{"compound": "A-type CoSi2 contact on silicon doped to 3 × 10²⁰ cm⁻³ with 1/3 monolayer of boron in atomic plane 2", "method": "VASP (PBE)", "depth of the Fermi level in the slab's own bands [eV]": 0.00, "log₁₀ ρc (n-type) [Ω cm²]": -9.03, "log10 specific contact resistivity, p-type [Ω cm²]": -8.95}